DFT results

With RPBE, we obtain for Sr₂TiSnO₆ [No. 99] a directionally averaged hole effective mass (harmonic mean) of 1.099 m0.

Calculations on HfZrGe2O8 [Pmmm] with PBE yield a density of 6.526 g/cc, a nearest-neighbor distance averaged over all atoms of 1.989 angstrom, a lattice constant a of 3.091 angstrom, a lattice constant b of 6.661 angstrom, a lattice parameter c of 6.710 angstrom and an average distance from the Ge site to its 8 nearest neighbors of 2.267 angstrom.

Calculations on TiTaO₄ [No. 119] with PW91 yield a net magnetic moment μ of 0.13 μB/atom.

Calculations on ordered Mg₀.₅Zn₀.₅GeO₃ [No. 146] (under uniaxial strain of +1.6% in the [0001] direction, other dimensions fixed) with rigid-ion Morse (force field) yield an E_strained − E_unstrained of 2.410 meV per atom and a σ_uniaxial (tensile > 0) of 4.761 GPa.

Calculations on Hf4Zr3Mn [Pmm2] with MACE-MPA-0 (machine-learned potential) yield an incompressibility of 78 GPa.

Calculations on beta-Si₃N₄ [No. 176] (at 5 gigapascals) with r2SCAN yield a calculated smallest valence-to-conduction band gap at the same k-point of 5.281 eV. Experiment gives Si3N4 (c (cubic), Fd-3m) at ambient pressure a band gap of 4.8 eV.

With MS2, we obtain for SbBN₂ [No. 59] (at 4.5 gigapascals) a DOS near EF (about ±0.2 eV) of 0.255 states/eV per atom.

Calculations on Mn₂CoAuSb₂ [No. 160] with PBE yield a DOS near EF (about ±0.2 eV) of 0.321 states/eV per atom, a spin polarization around the Fermi energy of 78.48 % and a largest single-site spin moment (m_max) of 3.730 μ_B.